DFT results

According to r²SCAN on HSE06 geometries, Cr_Ga in InGaZnO4 [P2/m] (Ga and Zn ordered in rows, charge 0, spin 3/2, about Cs symmetry, nucleus: Ga with 5 O at 1.90 to 2.14 Å, 3.06 Å from the atom with the most spin) has a ⁶⁹Ga quadrupole coupling constant of 6.77 MHz and a net unpaired spin inside the atomic Voronoi polyhedron of 0.007 electrons. According to r²SCAN+rVV10, the etch step F2(g) → 2 F (together on a further Si), with the surface's Ge-Si and Si-F parted (the first reaction of F2 near the Ge-Si back bond of (*Si)GeF3; once the site has reacted with 2 F2) on 2×1-reconstructed Si0.5Ge0.5(100) surface, one F per dimer atom (initial Si site coordination: 3 Si at 2.35/2.37/2.37 Å + 1 Ge at 2.38 Å, A_cell = 1.22 nm²) (remark: this method missed its lab check on barriers; another bond may react more easily; no saddle was found; one random arrangement of the alloy) has an activation barrier from the start of the path of 0.00 eV. According to r²SCAN+rVV10, wurtzite AlN with Er on 8.33% of the cation sites (stress-free, one quasi-random Al44Er4N48 cell, lowest unconstrained path found for polarization reversal in 48 formula units) (remark: not checked against measurements) has a polarization switching barrier of 75.0 meV per formula unit. At the rev-vdW-DF2 level, the reaction CH3C(CH2)(CH3)NH2* + O* → CH3C(CH)(CH3)NH2* + OH* on Ru(0001) (remark: not checked against measurements) shows a reaction energy E_rxn, non-interacting separate adsorbates of 0.40 eV. According to DD-RSH-CAM, Fe_Si in quartz (SiO2) [P3221] has a r_min(Fe–O), charge state q = +2 of 1.71 angstrom, an off-centre displacement of the Fe atom at charge +2 of 0.09 angstrom, a r_min(Fe–O), charge state q = +1 of 1.75 angstrom, an off-centre displacement of the Fe atom at charge +1 of 0.30 angstrom, a r_min(Fe–O), charge state q = 0 of 1.79 angstrom and an off-centre displacement of the Fe atom at charge 0 of 0.14 angstrom. According to transition-state theory on rev-vdW-DF2//r²SCAN+rVV10, the reaction HfCl4 → HfCl3* + Cl* at a full inhibitor layer of (dimethylamino)trimethylsilane (bound by SiMe3(NMe2) + H* → SiC3H9* + C2H7N; 2.5 per nm²), less one molecule per cell, on disordered RuO2 layer on Ru(0001), with 3.8 OH per nm² (a model of ruthenium's native oxide) (1.57 nm² cell, gas at 10 Pa) (remark: not checked against measurements; its electronic state is in doubt; one patch of a glass that a learned potential made; with estimated vibrations) has a decadic logarithm of the rate coefficient in s⁻¹ for reaction out of the adsorbed state at 250 °C of -1.6. At the PBEsol on HSE06 geometries level, an As_Si-N_i pair in c-Si (charge +1, spin 1/2, about C1 symmetry, nucleus: Si with 4 Si at 2.33 to 2.36 Å, 3.72 Å from the atom with the most spin, the higher in isotropic coupling's size of 2 such) (remark: this charge is never the stable one) shows a net unpaired spin inside the atomic Voronoi polyhedron of 0.029 electrons. At the HSE06 ΔSCF on r²SCAN+rVV10 geometries level, an Al atom (in C2H6Al; bonded to 2 C, and to 2 O of the surface) of the adsorbed product of the step O-SiMe3* + Al2Me6 → O-Al2Me5* + SiMe4 (earlier: SiMe3(NMe2) binds at O-H and loses NMe2 as HNMe2) on hydroxylated α-Al2O3(0001), with 15.3 bridging OH per nm² (coverage 0.73 per nm²) (remark: not checked against measurements; the product may have lower forms) shows a core-level Al 2p3/2 binding-energy shift (relative to Al bonded to 4 C in gaseous Al2Me6) of -1.60 eV. According to RPBE//r²SCAN+rVV10, 1,2,4-triazole adsorbed on bare W(110) surface (1.13 nm² of surface per supercell) (remark: not checked against measurements) has an E_ads of the molecule (negative = bound) of -0.84 eV. According to DFT-LDA, polar o-HfO2 with 3.12% of the cations replaced by Ti (unstressed, one Hf31TiO64 SQS, uniform polarization inversion, polar → tetragonal → reversed polar) (remark: not checked against measurements) has a polarization switching barrier of 74.3 meV per formula unit, an energy offset of the reversed-polarization state from the starting state, without dopant migration of 0.0 meV per formula unit and a c-axis spontaneous polarization, half the polarization change on switching of 57.2 μC/cm2. According to HSE06 on r²SCAN+rVV10 geometries, polar o-Hf0.5Zr0.5O2 with 6.25% of the cations replaced by Ce ((111) film, +1% biaxial strain, one Hf15Zr15Ce2O64 SQS, lowest-barrier unconstrained switching path found, 32 f.u.) (remark: not checked against measurements; its saddle is one of uniform reversal) has a polarization switching barrier of 44.0 meV per formula unit. According to HSE06 hybrid DFT, Li_Mo in 2H-MoS2 (remark: a lower state may be missing) has a transition level ε(-2/-1) measured from the VBM of 0.89 eV and a transition level ε(-2/-1) measured down from the CBM of 0.56 eV. At the r²SCAN+rVV10 level, a free-standing (111) slab of polar orthorhombic (Pca21) ZrO2 with 8 cation layers (polar axis [001], coverage of 4 H2O per 46 Å² on each face, with 1 H⁺ per 46 Å² shifted from the positive face to the negative face) (remark: not checked against measurements) shows an ECN of cation layer 1 from the P+ surface of 6.9, an ECN of cation layer 2 from the P+ surface of 6.7, an ECN of cation layer 3 from the P+ surface of 6.8, an ECN of cation layer 4 from the P+ surface of 6.8, an ECN of cation layer 5 from the P+ surface of 6.8 and an ECN of cation layer 6 from the P+ surface of 6.8. At the r²SCAN+rVV10 level, the reaction O-[C4H12NSi]* + MoO2Cl2 → O-MoOCl2(O[C4H12NSi])* at a full inhibitor layer of bis(dimethylamino)dimethylsilane (bound by SiMe2(NMe2)2 + H* → SiC4H12N* + C2H7N; 2.0 per nm²), less one molecule per cell, on β-Si3N4(0001) slab carrying 6.0 OH and 6.0 NH surface groups per nm² (1.50 nm² of surface per supercell) (remark: the slab has a lower form) shows a shorter of the two reacting Si-O distances at the TS of 1.87 angstrom, a transition-state Si-O distance of the reacting pairs, longer of the two of 2.20 angstrom and a transition-state Mo–O distance (reacting atoms) of 2.20 angstrom. According to DFT (PBEsol), P randomly substituted for Mo in Mo [Im-3m] (concentration of 3.0 per 100 host sites) has a typical nearest-neighbour P–P separation of 5.23 angstrom, a typical interatomic distance from phosphorus to the closest molybdenum atom of 2.66 angstrom and a typical nearest-neighbour Mo–Mo separation of 2.69 angstrom. At the RPBE//rev-vdW-DF2 level, the dissociation of cyclo[CH2CH2CHCHCH]* into CpH* and H* on the Cu(111) surface (remark: not checked against measurements) shows a reaction energy E_rxn, non-interacting separate adsorbates of 0.22 eV.